Task: estimate the RPBE result for a threefold-coordinated Si atom with one dangling bond and three Si neighbours, near the interface between HfO2 and Si(001) (0.7 Å into the Si from interface 2, the lower (001) face of Si against HfO2, total charge 0, reaction: Si-H + NH3 → Si-NH2 + H2) (remark: one path at one site in one model; an end point may not be fully relaxed; more than one step, with one saddle converged; not checked against measurements).
Answer: TS energy vs. isolated neutral passivated site + NH3(g) 1.37 eV